Calculated properties

We ran PBEsol on Sr₄BiP₂ (No. 122) and found that its density of states within about 0.4 eV of the Fermi energy is 0.726 states/eV per atom, its modulus of rigidity (Hill average) is 14.86 GPa, its Hill-averaged Young's modulus is 39.20 GPa, its C11 is 67.02 GPa, its C12 is 21.59 GPa and its C13 is 15.15 GPa.
When a neutral V_Pt center in CrMn₂Pt (No. 123) (32-atom cell, from the pure elements) is calculated with r2SCAN (remark: doubtful: the cell may not be fully relaxed), the E_f is 3.09 eV.
We ran r2SCAN on a neutral V_Sb center in CoNi₂Sb (No. 123) (32-atom cell, from the pure elements) and found that its E_f is 1.17 eV.
We ran HSE06 on an Al_Sn center in ZnSnGe₂O₇ (No. 5) (1 in 4) and found that its calculated widest band gap in the vicinity of the Fermi level is 3.681 eV, its calculated occupied-unoccupied gap is 0.339 eV, its net magnetic moment of the simulation cell (spin only) is 1 μB and its max. atomic spin moment ms is 0.191 μB.